DFT-PBE run on W2MoS6, 2D sheet finished: m_e* = 0.39 m_0
DFT-PBEsol run on L10 NiFe, P4/mmm starting geometry finished: near-Fermi-level density of states (DOS, window half-width ≈ 0.2 eV) = 0.627 states/eV per atom, avg. Fermi velocity v_F = 4.506 10⁵ m/s, near-E_F spin polarization = -30.37 %, maximum local spin moment = 2.522 μB, relative energy vs. the P-6m2 polymorph = -68.80 meV per atom; vs observed: Fe0.5Ni0.5 (alloy, Fm-3m): ordered moment = 2.6 μB (for Fe, neutron diffraction and magnetometry)
DFT-PBEsol run on ordered In0.5Al0.5Sb [P3m1, no. 156] finished: V/N = 31.6 Å³/atom
DFT (LDA) run on GeO [Cmc21, no. 36], pressure: 2 GPa finished: V/N = 13.1 Å³/atom